- aqueous-phase reaction between H₂O and GeH(GeH₃)₂(SiH₃) forming H₂ and Ge(OH)(GeH₃)₂(SiH₃), undissociated solutes at 1 mol L⁻¹ in pure water, no explicit solvent molecules: LC-ωPBE-D3(BJ)/SMD//B3LYP-D4 (remark: checked against only a few measurements) ΔG of reaction (25 °C) 16.3 kJ mol⁻¹
- aqueous H₂O₂ + Si(OH)₃(N(SiH₃)₂) reaction that gives Si(OH)₃(OOH) + SiH₃(NHSiH₃), undissociated solutes at 1 mol L⁻¹ in pure water, no explicit solvent molecules: LC-ωPBE-D3(BJ)/SMD//B3LYP-D4 (remark: checked against only a few measurements) ΔG of reaction (25 °C) -8.1 kJ mol⁻¹
- aqueous reaction Si(NH2)3(NHSi(NH2)3) + H3PO4 → Si(NH2)4 + Si(NH2)3(OP(O)(OH)2), undissociated solutes at 1 mol L⁻¹ in pure water, no explicit solvent molecules: ωB97M-V/SMD//B3LYP-D4 (remark: checked against only a few measurements) ΔG of reaction (25 °C) -78.3 kJ mol⁻¹, change in electronic energy on reaction -87.5 kJ mol⁻¹
- the aqueous reaction H2O2 + Zn(OH)(OGa(OH)2(H2O))(H2O)2 → Zn(OH)(OOH)(H2O)2 + Ga(OH)3(H2O), undissociated molecules at 1 mol/L in pure water, no explicit solvent: DLPNO-CCSD(T)/CBS//B3LYP-D4 plus ωB97M-V/SMD solvation (remark: checked against only a few measurements) ΔG of reaction (25 °C) 65.1 kJ mol⁻¹
- conversion of In(OH)₂(OIn(OH)₂(H₂O))(H₂O) into InCl(OH)₂(H₂O) and In(OH)₃(H₂O) by reaction with HCl in water, undissociated solutes at 1 mol L⁻¹ in pure water, no explicit solvent molecules: PBE0-D3(BJ)/SMD//B3LYP-D4 (remark: checked against only a few measurements) ΔG of reaction (25 °C) -58.3 kJ mol⁻¹
- aqueous-phase reaction between HCl and SiF(OH)₂(OSiH₃) forming SiH₃(OH) and SiFCl(OH)₂, undissociated solutes at 1 mol L⁻¹ in pure water, no explicit solvent molecules: ωB97M-V/SMD//B3LYP-D4 (remark: checked against only a few measurements) ΔG of reaction (25 °C) 20.2 kJ mol⁻¹, change in electronic energy on reaction 20.5 kJ mol⁻¹
- aqueous-phase reaction between HF and SiH(OH)(SiH₃)(SnH₃) forming SiF(OH)(SiH₃)(SnH₃) and H₂, undissociated solutes at 1 mol L⁻¹ in pure water, no explicit solvent molecules: LC-ωPBE-D3(BJ)/SMD//B3LYP-D4 (remark: checked against only a few measurements; the continuum hydrates HF too weakly) ΔG of reaction (25 °C) -102.0 kJ mol⁻¹
- aqueous reaction H3PO4 + [Si(OH)3(OB(OH)3)]⁻ → Si(OH)3(OP(O)(OH)2) + [B(OH)4]⁻, undissociated solutes at 1 mol L⁻¹ in pure water, no explicit solvent molecules: PBE0-D3(BJ)/SMD//B3LYP-D4 (remark: checked against only a few measurements) ΔG of reaction (25 °C) 17.7 kJ mol⁻¹
- the aqueous reaction HF + Si(OH)3(C(SiH3)3) → SiF(OH)3 + SiH3(CH(SiH3)2), undissociated molecules at 1 mol/L in pure water, no explicit solvent: DLPNO-CCSD(T)/CBS//B3LYP-D4 plus ωB97M-V/SMD solvation (remark: checked against only a few measurements; the continuum hydrates HF too weakly) ΔG of reaction (25 °C) -124.5 kJ mol⁻¹
- conversion of In(OH)₂(NHIn(OH)₂(H₂O))(H₂O) into In(OH)₂(NH₂)(H₂O) and InCl(OH)₂(H₂O) by reaction with HCl in water, undissociated solutes at 1 mol L⁻¹ in pure water, no explicit solvent molecules: r²SCAN-D4/SMD//B3LYP-D4 (remark: checked against only a few measurements) ΔG of reaction (25 °C) -92.3 kJ mol⁻¹
- aqueous-phase reaction between Si(NH₂)(NHSiH₃)₃ and H₂O forming SiH₃(NH₂) and Si(OH)(NH₂)(NHSiH₃)₂, undissociated solutes at 1 mol L⁻¹ in pure water, no explicit solvent molecules: PBE0-D3(BJ)/SMD//B3LYP-D4 (remark: checked against only a few measurements) ΔG of reaction (25 °C) -34.1 kJ mol⁻¹
- conversion of Ga(OH)₂(OGa(OH)₂(H₂O))(H₂O) into GaF(OH)₂(H₂O) and Ga(OH)₃(H₂O) by reaction with HF in water, undissociated solutes at 1 mol L⁻¹ in pure water, no explicit solvent molecules: PBE0-D3(BJ)/SMD//B3LYP-D4 (remark: checked against only a few measurements; the continuum hydrates HF too weakly) ΔG of reaction (25 °C) 2.7 kJ mol⁻¹
- aqueous-phase reaction between H₂O₂ and GeF₂(SiH₃)₂ forming H₂O and GeF₂(SiH₃)(OSiH₃), undissociated solutes at 1 mol L⁻¹ in pure water, no explicit solvent molecules: DLPNO-CCSD(T)/CBS//B3LYP-D4 plus ωB97M-V/SMD solvation (remark: checked against only a few measurements) ΔG of reaction (25 °C) -458.8 kJ mol⁻¹
- reaction of SiF₃(N(SiH₃)₂) with H₂O in water to form SiF₃(OH) and SiH₃(NHSiH₃), undissociated solutes at 1 mol L⁻¹ in pure water, no explicit solvent molecules: PBE0-D3(BJ)/SMD//B3LYP-D4 (remark: checked against only a few measurements) ΔG of reaction (25 °C) -36.5 kJ mol⁻¹
- aqueous reaction H3PO4 + Si(OH)3(OSi(OH)2(OSi(OH)3)) → Si(OH)2(OSi(OH)3)(OP(O)(OH)2) + Si(OH)4, undissociated solutes at 1 mol L⁻¹ in pure water, no explicit solvent molecules: PBE0-D3(BJ)/SMD//B3LYP-D4 (remark: checked against only a few measurements) ΔG of reaction (25 °C) -0.4 kJ mol⁻¹
- aqueous H₂O + Si(OH)₃(OS(O)₂(OH)) reaction that gives H₂SO₄ + Si(OH)₄, undissociated solutes at 1 mol L⁻¹ in pure water, no explicit solvent molecules: ωB97M-V/C-PCM//B3LYP-D4 (remark: checked against only a few measurements) ΔG of reaction (25 °C) -14.3 kJ mol⁻¹
- conversion of In(OH)₂(OInF(OH)(H₂O))(H₂O) into InF(OH)(OOH)(H₂O) and In(OH)₃(H₂O) by reaction with H₂O₂ in water, undissociated solutes at 1 mol L⁻¹ in pure water, no explicit solvent molecules: ωB97M-V/C-PCM//B3LYP-D4 (remark: checked against only a few measurements) ΔG of reaction (25 °C) 54.6 kJ mol⁻¹
- aqueous reaction HF + H13FSi9 (SMILES F[Si]12[SiH2][SiH]3[SiH2][SiH]([SiH2][SiH]1[SiH2]3)[SiH2]2) → H14F2Si9 (SMILES F[Si]1(F)[SiH2][SiH]2[SiH2][SiH]([SiH3])[SiH2][SiH]1[SiH2]2), undissociated solutes at 1 mol L⁻¹ in pure water, no explicit solvent molecules: r²SCAN-D4/SMD//B3LYP-D4 (remark: checked against only a few measurements; the continuum hydrates HF too weakly) ΔG of reaction (25 °C) -103.0 kJ mol⁻¹
- aqueous-phase reaction between H₂O and Si(OH)(OSiH₃)₃ forming SiH₃(OH) and Si(OH)₂(OSiH₃)₂, undissociated solutes at 1 mol L⁻¹ in pure water, no explicit solvent molecules: r²SCAN-D4/SMD//B3LYP-D4 (remark: checked against only a few measurements) ΔG of reaction (25 °C) 3.0 kJ mol⁻¹
- aqueous-phase reaction between Si(CH₃)₃(OSiF₃) and H₂O forming Si(OH)(CH₃)₃ and SiF₃(OH), undissociated solutes at 1 mol L⁻¹ in pure water, no explicit solvent molecules: ωB97M-V/SMD//B3LYP-D4 (remark: checked against only a few measurements) ΔG of reaction (25 °C) 12.1 kJ mol⁻¹, change in electronic energy on reaction 30.1 kJ mol⁻¹
- the aqueous reaction H2O + SiF2(OH)(CH2SiH3) → SiH3(CH3) + SiF2(OH)2, undissociated molecules at 1 mol/L in pure water, no explicit solvent: PBE0-D3(BJ)/SMD//B3LYP-D4 (remark: checked against only a few measurements) ΔG of reaction (25 °C) -83.5 kJ mol⁻¹
- aqueous-phase reaction between HF and Si(OH)₄ forming H₂O and SiF(OH)₃, undissociated solutes at 1 mol L⁻¹ in pure water, no explicit solvent molecules: ωB97M-V/SMD//B3LYP-D4 (remark: checked against only a few measurements; the continuum hydrates HF too weakly) ΔG of reaction (25 °C) -34.2 kJ mol⁻¹, change in electronic energy on reaction -40.0 kJ mol⁻¹
- aqueous HCl + Ti(OH)₃(OSi(OH)₃) reaction that gives Si(OH)₄ + TiCl(OH)₃, undissociated solutes at 1 mol L⁻¹ in pure water, no explicit solvent molecules: r²SCAN-D4/SMD//B3LYP-D4 (remark: checked against only a few measurements) ΔG of reaction (25 °C) -33.5 kJ mol⁻¹
- the aqueous reaction H2O2 + GeH2(OH)(SiH3) → H2O + GeH2(OOH)(SiH3), undissociated molecules at 1 mol/L in pure water, no explicit solvent: PBE0-D3(BJ)/SMD//B3LYP-D4 (remark: checked against only a few measurements) ΔG of reaction (25 °C) 7.1 kJ mol⁻¹